DFT (r2SCAN) predicts that the substitutional Mn-P pair (both on Cu sites) in Cu (space group Fm-3m, #225) (separated by 2.56 Å, their lattice sites by 2.53 Å, 4 host atoms adjacent to both, 108-site supercell) has an excess relaxation volume of the pair over the two separated defects combined of -0.1 Å3, a largest displacement among the host lattice atoms of 0.05 angstrom, a partial charge on manganese from Bader analysis of 0.74 e, a shortest manganese-copper distance of 2.56 angstrom, an off-center displacement of Mn of 0.02 angstrom and a partial charge on phosphorus from Bader analysis of -0.64 e.
DFT (r2SCAN) gives the F-O pair (F off-centre on a vacant Ni site and O off-centre on a vacant Ni site) in NiAl (space group Pm-3m) (CsCl type structure, 108-site supercell, 2.40 Å apart, on lattice sites 2.86 Å apart, sharing no host neighbours, F beside 2 Al, O beside 4 Al) an excess relaxation volume of the pair over the two separated defects combined of -1.5 Å3, a largest displacement among the host lattice atoms of 0.26 angstrom, a partial charge on fluorine from Bader analysis of -1.00 e, a shortest fluorine-aluminum distance of 1.87 angstrom, an off-center displacement of F of 0.97 angstrom and a partial charge on oxygen from Bader analysis of -1.78 e.